HSE06 hybrid DFT run on Pt-Pd compound PtPd₅ in #187 (remark: doubtful: it includes the strain energy of another functional's geometry) finished: formation energy = 0.04 eV per atom
r2SCAN meta-GGA run on MgS₄SeZn₄ in #160, +2% biaxial strain in the (0001) plane finished: lowest optical phonon frequency at Γ (imaginary shown as negative) = 44.12 1/cm, relative permittivity εr (electronic contribution, averaged over directions) = 5.235, directionally averaged long-wavelength refractive index = 2.288, birefringence Δn (ne − no) = -0.047
HSE06 hybrid DFT run on double perovskite Sr2AlTaO6 in Fm-3m finished: calculated VBM–CBM gap = 5.23 eV
MACE-MPA-0 (machine-learned potential) run on Zr-Pt-Ag-Au compound Zr₈Pt₂AgAu in #139, -1.6% biaxial strain in the (100) plane finished: lowest optical phonon frequency at Γ (imaginary shown as negative) = 40.93 1/cm
MACE-MPA-0 (machine-learned potential) run on MgSe₃Sn₂TeZn in #8 finished: formation energy = -0.56 eV per atom
PBEsol+D3(BJ) run on F (fluorine) in #87, at 0.5 GPa finished: V/N = 13.6 Å³/atom
PET-OMat-S (machine-learned potential) run on ordered Mg₀.₂Cd₀.₈Te in #44 finished: formation energy = -0.55 eV per atom
HSE06 hybrid DFT run on AlGa₃P₂Sb₂ in #156 finished: density of states within about 0.2 eV of the Fermi energy = 0.018 states/eV per atom, isotropic shear modulus μ (Hill approximation) = 40.55 GPa, VRH Young's modulus = 100.9 GPa, elastic constant C11 = 121.2 GPa, elastic constant C12 = 39.32 GPa, elastic constant C13 = 29.18 GPa
rVV10+SOC run on HI₂Pr in #194 finished: largest single-site spin moment (m_max) = 1.914 Bohr magnetons, maximum absolute site-resolved orbital moment m_orb = 0.859 Bohr magnetons
DFT (PBEsol) run on Ga5AlAs4Sb2 in P3m1 (remark: without LO-TO splitting) finished: highest Γ-point phonon frequency = 332 1/cm
PET-OMat-S (machine-learned potential) run on Pt8Ga in I4/mmm finished: V/N = 15.5 Å³/atom
DFT (PBEsol) run on CSi₆Sn in #6 finished: V/N = 18.3 Å³/atom
r2SCAN meta-GGA run on scandium nickel arsenide (ScNiAs) in #216 finished: V/N = 16.3 Å³/atom
r2SCAN meta-GGA run on HfN₂OZr in #107 (remark: doubtful) finished: conduction-band effective mass = 0.36 mₑ
PET-OMAD-S (machine-learned potential) run on titanium hafnium niobium carbide (TiHfNbC₃) in #44 finished: lowest optical phonon frequency at Γ (imaginary shown as negative) = 177.9 1/cm
DFT (PBEsol) run on NaLiBe2Sb2 in P-3m1, +2.4% uniaxial strain along [11-20] finished: lowest optical phonon frequency at Γ (imaginary shown as negative) = 49.77 1/cm